diamond (carbon), interstitial lithium (Li_i), charge -1 by HSE06 (partly with r²SCAN force constants) + T-matrix (remark: not checked against measurements; from a small supercell, whose images affect the defect strongly) → ν_res, lowest resonant scattering frequency of phonons, sharp or broad, from phase shifts 16 THz
O_N-doped cubic BN (F-43m) at 1.56% N-site occupancy (1.3×10^21 cm^-3), periodic array of neutral dopants, at the undoped r2SCAN lattice, no spin-orbit coupling by LAK on r²SCAN geometries (remark: not checked against measurements) → ΔE of the lowest split CBM level (doped minus undoped) -0.452 eV, spectral weight carried by the lowest level arising from the conduction-band-edge splitting 30 %, doping-induced shift of the second-lowest level of the split conduction band edge 0.042 eV, spectral weight of the second-lowest CBM-derived level 67 %
MgZn7Se8 (F-43m), substitutional platinum on the magnesium site (Pt_Mg), an ordered alloy by DFT-HSE06 → Pt–Se nearest-neighbour bond length for charge +1 2.45 Å, off-centre displacement of the Pt atom at charge +1 0.02 Å, Pt–Se nearest-neighbour bond length for charge 0 2.47 Å, off-centre displacement of the Pt atom at charge 0 0.21 Å, Pt–Se nearest-neighbour bond length for charge -1 2.49 Å, off-centre displacement of the Pt atom at charge -1 0.14 Å
bare Ru(0001), band of the skeletal bend at N bonded to two C and two Ru (mixed with the Ru-C stretch of CH2 bonded to N and Ru; one mode per cell) at the reacting site after the step NMe2* → MeN=CH2* + H* (earlier: NMe2 is adsorbed alone), 1.0 nm² cell by r²SCAN+rVV10 (remark: not checked against measurements; the product may have lower forms) → IIR per cell (E ⊥ surface) 0.1 km/mol